DFT results

one He atom on defective freestanding ML h-BN (single V_B)
functional: transition-state theory on RPBE-D3(0) on r²SCAN+rVV10 geometries
remark: not checked against measurements; rough, by a factor of ten or more; no tunnelling
log10 of the through-sheet barrier-crossing rate (s⁻¹ per pore, from the gas phase at 1 bar, 25 °C): -25.6
log10 of the through-sheet barrier-crossing rate (s⁻¹ per pore, from the gas phase at 1 bar, 400 °C): -7.6